Simulation summary

[r2SCAN ΔSCF on r2SCAN+rVV10 geometries] OH-terminated amorphous SiO2 (4.1 OH nm⁻²), N atom (in C2H7NSi; bonded to 2 C and Si) of the adsorbed product of the step O-H* + O-SiH(NMe2)2* → (O)2SiH(NMe2)* + HNMe2 (earlier: SiH(NMe2)3 binds at O-H and loses NMe2 as HNMe2), 0.69 nm⁻² coverage (remark: not checked against measurements; one small patch, and a learned potential made the glass; the surface is metastable, as it has a lower form; the product may have lower forms): N 1s CLS (ref.: N bonded to 2 C and Si in SiH(NMe2)3 gas) = 0.62 eV, initial-state N 1s CLS (ref.: N bonded to 2 C and Si in gas-phase TDMAS, SiH(NMe2)3) = 1.04 eV, final-state (screening) part of the N 1s shift (relative to N bonded to 2 C and Si in gaseous SiH(NMe2)3) = -0.42 eV
[r2SCAN ΔSCF] alpha-gallium(III) nitride, N_i center, charge -1, atom: N with 1 N at 1.45 Å and 3 Ga at 1.84 to 2.27 Å, part of the defect (remark: such values missed their lab check): N 1s XPS chemical shift relative to the defect-free host = -0.95 eV, initial-state component of the nitrogen 1s XPS chemical shift, referenced to the defect-free host = -1.20 eV, screening contribution to the N 1s binding-energy shift with respect to the pristine crystal = 0.25 eV
[HSE06 ΔSCF on r2SCAN+rVV10 geometries] β-Si3N4(0001) (6.0 NH2/nm², 6.0 NH/nm²), N atom (in H6HfN3; bonded to 2 H and Hf; accepting an H bond from N; one of 3 alike) of the adsorbed product of the step N-Hf(NH2)2(NEtMe)* + NH3 → N-Hf(NH2)3* + HNEtMe (earlier: Hf(NEtMe)4 binds at N-H and loses NEtMe as HNEtMe, then NH3 replaces the grafted group's NEtMe with NH2, releasing HNEtMe (twice)), 0.67 nm⁻² coverage (remark: not checked against measurements; the product may have lower forms): N 1s binding energy shift relative to N bonded to 3 H in gas-phase NH3 = -4.23 eV
[HSE06 ΔSCF on r2SCAN+rVV10 geometries] bare monoclinic HfO2(-111), N atom (in C6H18HfN3; bonded to 2 C and Hf) of the adsorbed product of the step Hf(NMe2)4 → Hf(NMe2)3* + NMe2*, coverage 0.76 per nm² (remark: not checked against measurements; the product may have lower forms): N 1s XPS peak shift in binding energy, with N bonded to 2 C and one Hf in vapor-phase Hf(NMe2)4 set to zero = -0.01 eV